{"formula": "low-density amorphous InGaZnO4 (5.53 g/cm³)", "case": "O atom (bonded to 2 In and 2 Zn; 3.74 Å from the defect) at interstitial H (charge +1; as a hydroxyl; nearest metals Zn at 2.4 Å, Ga at 2.6 Å, Ga at 2.6 Å, In at 3.1 Å and Zn at 3.2 Å)", "xc": "r2SCAN meta-GGA", "remark": "such values missed their lab check; a learned potential made the glass; the sign means little, as η is near 1", "C_Q (e²qQ/h) of ¹⁷O [MHz]": -1.45, "EFG asymmetry parameter η": 0.96}